Computed values

Formula	Symmetry	System	Method	Remark	Magnetic moment [μ_B/atom]
tetragonal Ga5NiU	#123	-	DFT-r2SCAN	not the ground state; doubtful	0.3
FeCo2PtNi4	Pmmm	-	DFT-HSE06	-	1.4
tetragonal CuNiCo2	#99	-	HISS	-	1.1
tetragonal Fe2BeSi	#123	-	vdW-DF2	-	0.3
orthorhombic Ni3MnSc2	#65	-	DFT-r2SCAN	-	0.7
hexagonal GaFe6Ge	#187	-	N12	-	1.5
tetragonal PdMn	#123	-	DFT-PBEsol	-	0.0
MnTiF6	Fm-3m	-1% biaxial strain in the (111) plane	optB88-vdW	-	0.6
orthorhombic CoIr2Y2	#71	at 15 GPa	AM05	-	0.2
trigonal Al3CoAg2	#156	-	DFT-PBEsol	-	0.1
Al2CuO4 spinel	-	uniaxial ε_[111] = +1%, ε_⊥ = 0	DFT-HSE06	-	0.1
monoclinic VMgSe2	#12	-	MS-PBEl	-	0.0
trigonal Ni2RuV2Si4	#156	-	PBEsol+SOC	-	0.1
HfPdMn	I4mm	-	DFT (LDA)	-	0.0
rock salt CoO	-	-	LAK	not the ground state	1.5
tetragonal Au2Ti	#139	under biaxial strain of -0.75% in the (110) plane	DFT-PBEsol	-	0.1